Calculated properties

crystal	symmetry	system	theory	remark	result
RbNaMg₂As₂	P4mm	on the lattice of KNaMg2As2	HSE06 hybrid DFT	-	computed bandgap energy 1.63 eV
Ga2SbS4	I4/m	+1.6% biaxial strain in the (001) plane	r2SCAN meta-GGA	doubtful: a missing or small moment may come from starting with too little spin, or none	computed bandgap energy 0.00 eV
K3LiO2	Pn-3m	-	r2SCAN meta-GGA	-	E_form -1.14 eV atom⁻¹
MgRhCuIn	Pmmm	-	r2SCAN meta-GGA	-	density 8.103 g/cm^3; mean nearest-neighbour distance 2.722 Å; cell parameter a 3.302 Å; unit-cell edge length b 4.329 Å; c lattice constant 4.381 Å; average nearest-neighbor distance at the 12-coordinate In site 2.848 Å
ScInGaN₃	P3m1	at 12 GPa	PET-MAD-S 1.6 (machine-learned potential)	-	average lattice thermal conductivity at 300 K 11.17 W/mK; lattice contribution to the thermal conductivity normal to the c axis at 300 K 11.38 W/mK; c-axis κ_lat at 300 K 10.75 W/mK; isotropic average of the lattice thermal conductivity tensor at 300 K in the absence of isotopic disorder 11.21 W/mK
Lu₂SiS	R3̄m	-	HSE06 hybrid DFT	-	min. optical phonon freq. at Γ (imag. as negative) 94.82 cm⁻¹
Cu4SnSiS6	Cm	-1.2% biaxial strain in the (001) plane	DFT (PBEsol)	-	min. optical phonon freq. at Γ (imag. as negative) 61.16 cm⁻¹
PtTeBr2	P21/m	-	DSH	-	computed E_g (direct) 2.116 eV